First-principles data

Task: estimate the transition-state theory on RPBE with r²SCAN+rVV10's prefactor result for a single W adatom on W(110) with Pt in a quarter of its top layer (remark: not checked against measurements; the added element's arrangement is assumed).
Answer: surface-diffusion hop rate per path, lowest-barrier direction, 25 °C 3.6e-12 s⁻¹, surface-diffusion hop rate per path, lowest-barrier direction, 100 °C 2.2e-07 s⁻¹, surface-diffusion hop rate per path, lowest-barrier direction, 250 °C 0.063 s⁻¹ and surface-diffusion hop rate per path, lowest-barrier direction, 400 °C 67 s⁻¹

Q: What does ωB97M-V//r²SCAN+rVV10 give for imidazole adsorbed on hydroxylated monoclinic ZrO2(-111), with 4.5 bridging OH per nm² (coverage 0.75 per nm², intact) (remark: not checked against measurements)?
A: The E_ad (negative values indicate attraction to the surface) is -1.41 eV.

Q: What does HSE06 on r²SCAN+rVV10 geometries give for wz-Al0.75Sc0.25N:Ca,Zr with 4.17% Ca and 4.17% Zr as percentages of all cation sites (σ = 0, Al32Sc12Zr2Ca2N48 SQS (one configuration), homogeneous P reversal, wurtzite → h-BN-like → inverted wurtzite)?
A: The theoretical bandgap energy (at the transition state) is 2.90 eV.

Task: estimate the PBEsol result for cubic nickel monoaluminide (NiAl) (space group Pm-3m, no. 221) (biaxial tension, ε_xx = ε_yy, σ_zz = 0, z ⊥ (100)) (remark: not checked against measurements; in r2SCAN an instability sets in before the peak).
Answer: theoretical strength σ_th under biaxial loading (first maximum of true stress vs. strain) 29.7 GPa and engineering strain at the ideal biaxial strength 24 %

Q: What does B2GP-PLYP-D3(BJ)//ωB97X-D3(BJ) give for PH2(SiH3) → PH(SiH3) + H (gas phase) (remark: not checked against measurements)?
A: The bond dissociation energy D_0 is 3.36 eV.

Q: What does scalar-relativistic r²SCAN give for an isolated Mn⁰–Ta⁰ atom pair (in the lowest electronic state located)?
A: The energy of the highest occupied orbital at an internuclear distance of 0.7 Å is -2.80 eV, the energy of the highest occupied orbital at an internuclear distance of 0.8 Å is -3.55 eV, the energy of the highest occupied orbital at an internuclear distance of 0.9 Å is -3.69 eV, the energy of the highest occupied orbital at an internuclear distance of 1 Å is -3.72 eV, the energy of the highest occupied orbital at an internuclear distance of 1.1 Å is -3.77 eV and the energy of the highest occupied orbital at an internuclear distance of 1.2 Å is -3.82 eV.

Q: What does r2SCAN give for an In atom (with a share of the trapped electrons; neighbours O at 2.08, 2.09 and 2.17 Å; nearest metal Zn at 2.86 Å; 1.47 Å from the defect) at an O vacancy (charge 0; the missing O was bonded to 1 In, 1 Ga and 2 Zn; nearest metals In at 1.5 Å, Ga at 1.8 Å, Zn at 1.8 Å, Zn at 2.8 Å and Ga at 3.7 Å) in amorphous In-Ga-Zn-O (In:Ga:Zn = 2:1:1) (remark: a learned potential made the glass)?
A: The n_s(defect) − n_s(no defect) within the same atom's sphere is 0.09.

Task: estimate the r²SCAN-D4//ωB97X-D3(BJ) result for the gas-phase ion-pair formation e⁻ + HfCl4(AsH3) → HfCl3(AsH3)⁺ + Cl⁻ + e⁻ (remark: not checked against measurements).
Answer: 0 K thermochemical limit for the reaction 7.68 eV